DFT-PBEsol gives the (110) surface of B19 TiAu (Pmma) (3.6 Å film) a density of states within about 0.2 eV of the Fermi energy of 1.096 states/eV per atom, a spin polarization near the Fermi level of 35.16 % and a largest local magnetic moment (spin contribution) of 1.113 μB.
DFT-PBEsol predicts that a (11-20)-oriented Nb2SC MAX phase surface (No. 194) (8.2 Å slab) has an E_vac − E_F of 4.10 eV.
PBE+D3 predicts that a (10-10)-oriented 4H-SiC surface (H-terminated 8.0 Å slab) has an ionization potential (IP) of 5.03 eV.
DFT-PBEsol predicts that hexagonal ordered NiP0.5As0.5 (No. 187) has a lowest optical-branch frequency at the BZ center (negative for an imaginary mode) of 109.8 cm-1.
DFT-PBEsol gives orthorhombic HfSnO4 (No. 65) (subjected to +3% equibiaxial strain parallel to (001), a {001} plane of the underlying tetragonal lattice) a unit-cell parameter a of 6.977 Å, a cell length b of 7.029 Å and a c of 3.140 Å.
DFT (LDA) predicts that a (11-20)-oriented rhombohedral ZnAl3C3 surface (No. 160) (6.8 Å slab) has a density of states within about 0.2 eV of the Fermi energy of 0.424 states/eV per atom.
DFT-PBE predicts that a (010)-oriented monoclinic Zn6SSe5 surface (No. 8) (6.0 Å slab) has an electron affinity of 3.77 eV.
DFT-PBE predicts that a (111)-oriented Ag surface (7.2 Å slab) has a γ_surf of 0.77 J m-2. Experimentally, Ag (Fm-3m) has a mean surface energy of 1.14 J/m² (crystal-vapor).
DFT-r2SCAN predicts that a neutral As vacancy in SbAs (R3m) (32-atom cell, As-rich) has a formation energy of 1.50 eV.
DFT (LDA) predicts that a (010)-oriented α-HGaO2 surface (6.0 Å slab) has an electron affinity of 4.89 eV.
DFT-PBEsol gives rock-salt SrS (Fm-3m) a unit-cell parameter a of 5.976 Å, a ρ of 3.724 g cm⁻³, a nearest-neighbor distance averaged over all atoms of 2.988 Å and a separation of the closest pair of atoms of 2.988 Å. As measured, SrS (Fm-3m) has a = 6.02 Å (cubic) and a density of 3.7 g/cm³ (cubic, 288 K).
rev-vdW-DF2 gives a 2D slab of rhombohedral GeSiO3 (No. 148) (thickness 1 layer) an average electron effective mass of 1.25 m_0.